CH3CH2CH2C adsorbed on Si-terminated CoSi2(111); rev-vdW-DF2; shortest bond from adsorbate C to surface Co 1.79 Å; shortest bond from adsorbate C to surface Si 1.85 Å; longest C-C bond length within the adsorbate 1.54 Å
bond scission in a free Ni(OAc) molecule yielding Ni and OAc; CCSD(T)//ωB97X-D3(BJ) (remark: not checked against measurements); bond dissociation energy at 0 K 4.28 eV
CdI2-type hafnium(IV) sulfide, Hf-site Si (Si$_{\mathrm{Hf}}$); r2SCAN+rVV10 with HSE06 band edges (remark: a charge may not be stable; such peaks were too low in GaN); emission peak if radiative (hole capture at charge -1) 1.30 eV
Pt(MeCp)Me3 adsorbed on Si(100)-(2×1), with one F on each dimer atom, molecular adsorption, coverage 0.85 nm⁻²; RPBE-D3//r2SCAN+rVV10 (remark: not checked against measurements); adsorption energy (negative if bound) -0.44 eV
unsupported 6-cation-layer Hf$_{0.5}$Zr$_{0.5}$O$_2$ (101) slab cleaved from the tetragonal P42/nmc phase, indexed on a 3.6 × 3.6 × 5.2 Å cell, Hf and Zr in alternate planes, bare, doped with 2 Gd for Hf and 1 O vacancy per 45 Å² cell, dopants in the outermost cation layer; one-shot HSE06 on r2SCAN+rVV10 orbitals and geometries (remark: not checked against measurements; the doped film is only metastable; the k-mesh can miss a band edge; 4f levels left out); ionisation energy (face near the dopants) 7.66 eV; ionisation energy (far face) 7.83 eV; electron affinity (face near the dopants) 2.10 eV; electron affinity (far face) 2.26 eV; theoretical band gap (counting any surface states) 5.57 eV
single Co adatom on Cu(1 ML, pseudomorphic)/Ru(0001); RPBE (remark: not checked against measurements; the added element's arrangement is assumed); hopping diffusion barrier in the easiest direction 0.077 eV; barrier for exchange with a surface atom 0.434 eV
oxygen atom at a regular site near the amorphous Al$_2$O$_3$/amorphous InGaZnO$_4$ interface, 1.5 Å into the amorphous InGaZnO4 from interface 1, total charge +1, reaction: O-H → H on another O, sought towards the channel's middle; HSE06 + transition-state theory with a kT/h prefactor (remark: one path at one site in one model; not checked against measurements); log10 of the zero-point-corrected forward rate per second (at 125 °C) 6.6; log10 of the zero-point-corrected forward rate per second (at 400 °C) 9.4
Si atom inserted into amorphous TiSi, starting positions at the largest voids, after relaxation, mean over sites; RPBE on r2SCAN geometries (remark: the same calculation in r2SCAN missed its lab check; a learned potential made the glass; single hops understate the barrier to diffusion); barrier of the easiest single hop 0.88 eV; solution energy at the easiest hop's saddle (against bulk Si) 1.21 eV
SnF$_3$Cl → SnF$_2$Cl + F (gas phase); B2GP-PLYP-D3(BJ)//ωB97X-D3(BJ) (remark: not checked against measurements); bond dissociation energy at 0 K 4.53 eV
gaseous Ga(vinyl)3, name: trivinylgallium; ωB97M-V//ωB97X-D3(BJ) (remark: not checked against measurements); vertical ionization energy 9.71 eV; adiabatic ionization energy 8.73 eV; adiabatic electron affinity 0.21 eV; anion vertical detachment energy 0.71 eV
orthorhombic antipolar ZrO$_2$ (space group No. 61, Pbca) containing aluminum on 3.12% and tantalum on 3.12% of its cation sites, no applied stress, one SQS realization with cell contents Zr$_{30}$AlTaO$_{64}$; r2SCAN+rVV10; volume per cation site 33.32 Å³
Cl substituting for Al at the Σ7 (321)[-111] symmetric tilt grain boundary in CsCl-type RuAl, 3.0 solute atoms per nm²; r2SCAN (remark: the solute changed the boundary's structure); shortest Cl-Ru distance 2.34 Å; shortest Cl-Al distance 2.62 Å; Bader charge of the Cl solute -0.66 e; expansion normal to the boundary, relative to the clean one 0.10 Å
dissociative ionization of gas-phase RuCl₃ by electron impact to give RuCl₂⁺ + Cl + 2e⁻; B2GP-PLYP-D3(BJ)//ωB97X-D3(BJ) (remark: not checked against measurements); thermochemical threshold energy at 0 K 12.06 eV
amorphous Al$_2$O$_3$ surface with an OH density of 7.2 nm⁻², reaction APTES → C9H22NO3Si* + H* (by N-H scission; APTES = (3-aminopropyl)triethoxysilane), 1.11 nm² supercell; rev-vdW-DF2//r2SCAN+rVV10 (remark: not checked against measurements; one patch of a glass that a learned potential made; the slab has a lower form); reaction energy (from the separated reactants to the adsorbed products) -0.87 eV
Mg at the Σ17 (410)[001] symmetric tilt grain boundary in fcc Cu, substituting for Cu, 3.79 solute atoms per nm²; r2SCAN; shortest Mg-Cu distance 2.67 Å; Bader charge of the Mg solute 1.60 e; expansion normal to the boundary, relative to the clean one 0.13 Å
defect complex of Al_Zn and H near the interface of amorphous HfO$_2$ on amorphous InGaZn$_4$O$_7$, a-InGaZn$_4$O$_7$ side of interface 1, d = 2.3 Å; HSE06 (remark: one site in one model); net spin moment (charge state +2) 0.00 μB